{"formula": "EuScSi2O7", "sg": "C2", "xc": "r²SCAN", "atomic volume [Å³ per atom]": 12.4}
{"formula": "SrCa8Ir2", "sg": "C2/m", "xc": "r²SCAN", "atomic volume [Å³ per atom]": 34.7}
{"formula": "Ti5NiIr4", "sg": "P4/mmm", "xc": "r²SCAN", "atomic volume [Å³ per atom]": 14.6}
{"formula": "Li2Mn3I8", "sg": "R-3m", "xc": "r²SCAN+U+rVV10", "atomic volume [Å³ per atom]": 33.7}
{"formula": "LiMg2OsH7", "sg": "P63/mmc", "xc": "r²SCAN", "atomic volume [Å³ per atom]": 9.3}
{"formula": "Li6TlIrO6", "sg": "R-3m", "xc": "r²SCAN", "atomic volume [Å³ per atom]": 10.0}
{"formula": "Na5VCl8", "sg": "Cmmm", "xc": "r²SCAN+U+rVV10", "atomic volume [Å³ per atom]": 23.8}
{"formula": "GaCr4Te8", "sg": "F-43m", "xc": "r²SCAN+rVV10", "atomic volume [Å³ per atom]": 27.2}